Calculated properties

Compound & Space group & Theory & Result \\
\hline
VB$_{4}$N$_{4}$ & P6$_{3}$/mmc & r2SCAN meta-GGA & volumetric mass density 4.18 g/cm³; signed distance to the hull of all other phases (positive above) 518 meV per atom; atomization energy per atom 6.21 eV per atom; DOS at the Fermi level 0.18 per eV per atom \\
ordered Rb$_{0.5}$Na$_{0.5}$N$_{3}$ & I4/mcm & r2SCAN meta-GGA & volumetric mass density 2.21 g/cm³; signed distance to the hull of all other phases (positive above) 38 meV per atom; atomization energy per atom 3.94 eV per atom \\